DFT results

A (010) film of AgRhSr4 (film thickness ~14 Å, plane indexed on the ordered lattice, La replacing the outermost Sr atoms) was studied in HSE06, where its theoretical band gap E_g equals 0.00 eV. AlIrLiTa(110) surface (space group F-43m, No. 216) (15.1 Å thick film) was studied in r2SCAN, where its avg. NN distance r_NN equals 2.602 Å, its separation of the film's two opposite outermost atomic planes equals 15.52 Å and its minimum atomic pair distance r_min equals 2.484 Å. Within HSE06, a neutral S vacancy defect in Ag2LiS4Sb (space group I-4, No. 82) (relative to the pure elements, supercell of 32 atoms) (remark: doubtful: it includes the strain energy of another functional's geometry) is found to have a formation energy E_f of 0.62 eV. Within r2SCAN, Al substituting for Sn in SnGe6Se3Te4 (space group Cm) (1 in 4) (remark: doubtful: it includes the strain energy of another functional's geometry) is found to have a ΔE_sub of 0.23 eV. Within HSE06, a neutral Y vacancy in YAg5 (space group F-43m) (24-atom cell) is found to have an average DOS within approximately ±0.4 eV of the Fermi level of 0.412 states/eV per atom. LaNRhSi(100) surface (space group P4/nmm, No. 129) (4.0 Å thick film) was studied in HSE06, where its theoretical band gap E_g equals 0.00 eV. Within HSE06, ordered YSc0.5Ga0.5N2(010) surface (space group C2/m, No. 12) (8.1 Å thick film) is found to have an IP of 3.92 eV. Within HISS, AlIn2(001) surface (space group C2/c, No. 15) (11.1 Å thick film) (remark: doubtful) is found to have an average DOS within approximately ±0.2 eV of the Fermi level of 0.408 states/eV per atom. Within PET-OMat-S (machine-learned potential), Nb at the In position in Cu3Au-type InPt3 (1/8 substitution) is found to have a ΔE_sub of -1.82 eV. Within HISS, the (010) surface of AcCN2F (space group P21/m) (10.3 Å film) is found to have a theoretical minimum direct band gap of 4.929 eV. The (101) surface of V6Ga2C (space group I4/mmm) (4.4 Å film) was studied in r2SCAN, where its theoretical band gap E_g equals 0.00 eV. A neutral Al-on-Ba antisite in BaAlBO3F2 (space group P63/m) (48-atom cell) was studied in r2SCAN, where its total spin magnetic moment of the cell equals 1 μB and its maximum atom-resolved spin moment equals 0.165 μB. Within PBEsol, Ni at the Co position in CoFe2 (space group I4/mmm, No. 139) (1/9 substitution) is found to have a ΔE_sub of 0.33 eV. Within HSE06+BSE, beta-cristobalite silicon dioxide (space group I-42d, No. 122) is found to have a ground-state direct-exciton binding energy of 1.367 eV and a n(589 nm) with excitonic effects of 1.532. Experiment gives SiO2 (amorphous) a refractive index of 1.46 (glass). Experiment gives SiO2 (α-quartz, P3121) an exciton binding energy of 0.6 eV (single crystal, approximate, absorption edge minus first exciton peak). Hg3Se4Te2Zn3 (space group Cm, No. 8) was studied in r2SCAN, where its density ρ equals 6.796 g cm⁻³, its avg. NN distance r_NN equals 2.544 Å, its a-axis lattice constant equals 7.374 Å, its b-axis lattice constant equals 12.86 Å, its c-axis length equals 7.054 Å and its β angle of the conventional unit cell equals 90.31 degrees. Within HSE06, a (110) film of In4Ti5 (≈7 Å thick, In → Pb substitution at the outermost In sites) is found to have a theoretical band gap E_g of 0.00 eV. Within DD-RSH-CAM, F substituting for O (4-fold site) in LiO2 (space group P21/c) (1 in 32) (remark: doubtful) is found to have a theoretical largest gap near E_F of 3.049 eV, a theoretical E_LUMO − E_HOMO of 3.049 eV and a total spin magnetic moment of the cell of 1 μB. Cs2PdS2(010) surface (space group Immm, No. 71) (11.0 Å thick film) was studied in HSE06, where its surface energy γ equals 0.47 J m⁻². AuPt2Zn7(11-20) surface (space group P3m1, No. 156) (8.5 Å thick film) was studied in HSE06, where its average DOS within approximately ±0.2 eV of the Fermi level equals 0.284 states/eV per atom. Within LDA, D024 Pt3Zr (remark: doubtful: it includes the strain energy of another functional's geometry) is found to have an E_form of -1.08 eV atom⁻¹. Experimentally, it has a formation enthalpy of -1.43 eV/atom (298 K). Within r2SCAN, Ge at the As position (site 4 of 7) in ordered In0.75Al0.25As0.875Sb0.125 (space group P3m1, No. 156) (with 3.57% germanium) (remark: doubtful) is found to have a total spin magnetic moment of the cell of 0.009 μB and a maximum atom-resolved spin moment of 0.001 μB. Within LDA, AuCu4(110) surface (space group I4/m, No. 87) (8.3 Å thick film) is found to have a work function φ of 4.58 eV. Ga at the In position in InLa2NSr (space group P2/m, No. 10) (1/6 substitution) was studied in r2SCAN, where its a-axis lattice constant equals 5.126 Å, its b-axis lattice constant equals 5.126 Å, its c-axis length equals 5.236 Å, its ⟨d_NN⟩ (dopant site, 12-fold coordination) equals 3.627 Å and its ΔV/V (per-atom volumes) equals -0.719 %. Ga2PdRu (space group Cmmm, No. 65) was studied in r2SCAN, where its a-axis lattice constant equals 4.325 Å, its b-axis lattice constant equals 4.326 Å, its c-axis length equals 5.970 Å, its density ρ equals 10.31 g cm⁻³, its avg. NN distance r_NN equals 2.604 Å and its average distance d_avg from Ga to the 14 nearest atoms equals 2.802 Å.